At the LAK on r2SCAN geometries level, an In atom (neighbours O at 2.03, 2.04, 2.07 and 2.31 Å; nearest metal In at 3.18 Å; 2.18 Å from the defect) at an O vacancy (charge +1; the missing O was bonded to 1 In, 1 Ga and 2 Zn; nearest metals Ga at 1.9 Å, In at 2.2 Å, Zn at 2.4 Å, Zn at 2.6 Å and Ga at 3.4 Å) in amorphous InGaZnO4 (cooled at 270 K/ps) (remark: not checked against measurements; a learned potential made the glass; the isotropic part lacks core polarization; this form is never the stable one in HSE06) shows an A_iso(¹¹⁵In) of 290 MHz, a ¹¹⁵In hyperfine coupling tensor principal component (smallest in magnitude) of 270 MHz, a second-strongest principal hyperfine coupling to the indium-115 nucleus of 272 MHz and a principal value of A(¹¹⁵In) with the largest magnitude of 327 MHz.